Simulation summary

crystal & symmetry & case & functional & remark & E$_{surf}$ [J/m²] & experimental value \\
\hline
Mg$_3$Zn$_2$O$_5$(100) & C2/m & 13.0-Å-thick slab & PBE & doubtful: it includes the strain energy of another functional's geometry & 2.51 & - \\
SnGeSe$_2$(110) & Cmc2$_1$ & 4.2-Å-thick slab & LDA & - & 0.34 & - \\
InGaAlSb$_3$(100) & Imm2 & 11.1-Å-thick slab & PET-OMat-S (machine-learned potential) & - & 0.43 & - \\
MnFeCo(11$\bar{2}$0) & P3m1 & 3.6-Å-thick slab & MEAM (force field) & - & 2.00 & - \\
SnSi3CGe3 & Cm & (010) surface, 7.7 Å film & PBEsol & - & 1.15 & - \\
TaWC & P3m1 & (11-20) surface, 4.6 Å film & r2SCAN & - & 3.56 & - \\
C54 TiSi2 & Fddd & (001) surface, 6.4 Å film & WC & doubtful: it includes the strain energy of another functional's geometry & 2.12 & - \\
CuPt-ordered InAlP$_2$(11$\bar{2}$0) & R3m & 4.1-Å-thick slab & PBE & - & 0.54 & - \\
body-centered cubic lithium(110) & - & 9.7-Å-thick slab & PBE & - & 0.49 & - \\
AgCu2Sn & Pmn21 & (100) surface, 4.4 Å film & PBE & doubtful: it includes the strain energy of another functional's geometry & 0.81 & - \\
SnGeSTe(11$\bar{2}$0) & R3m & 8.3-Å-thick slab & LDA & doubtful: it includes the strain energy of another functional's geometry & 0.37 & - \\
Ti2VC2N & I4mm & (110) surface, 6.3 Å film & PET-MAD-S 1.6 (machine-learned potential) & - & 1.59 & - \\
Mg2Ag & I4/mmm & (001) surface, 15.1 Å film & r2SCAN+D3(BJ) & doubtful: it includes the strain energy of another functional's geometry & 1.00 & - \\
MgSiO$_3$ (magnesium metasilicate) & C2/m & (100) slab, 18.5-Å-thick slab & MACE-MPA-0 (machine-learned potential) & - & 0.20 & - \\
Nb$_2$AsP(100) & Imm2 & 5.0-Å-thick slab & optB88-vdW & doubtful: it includes the strain energy of another functional's geometry & 2.51 & - \\
(100)-oriented ordered Ba0.5Sr0.5HfO3 surface & I-42m & 5.8 Å thick film & SevenNet-0 (machine-learned potential) & - & 0.93 & - \\
Mg$_2$Zn$_3$Te$_5$(100) & Imm2 & 6.6-Å-thick slab & PET-MAD-S 1.6 (machine-learned potential) & - & 0.38 & - \\
MnFeO$_2$(001) & I4$_1$/amd & 4.5-Å-thick slab & PBE & - & 0.38 & - \\
Ag (silver) & - & (001) slab, 8.2-Å-thick slab & PET-OMAD-S (machine-learned potential) & - & 1.15 & Ag (Fm-3m): mean surface energy 1.14 J/m² (crystal-vapour) \\
Ti4CN3 & P4/mmm & (110) surface, 10.6 Å film & WC & doubtful: it includes the strain energy of another functional's geometry & 1.66 & - \\
InAl$_4$(110) & I4/mmm & 8.5-Å-thick slab & PET-OMat-S (machine-learned potential) & - & 0.60 & - \\
TaNO(001) & C2/m & 19.3-Å-thick slab & PET-MAD-S 1.6 (machine-learned potential) & - & 1.22 & - \\
AlNbO$_4$ (aluminum niobate) & Cmmm & (010) slab, 12.9-Å-thick slab & revPBE & doubtful: it includes the strain energy of another functional's geometry & 0.08 & - \\
TiZr$_2$N$_3$(10$\bar{1}$0) & P$\bar{3}$m1 & 8.3-Å-thick slab & PBE & - & 2.53 & - \\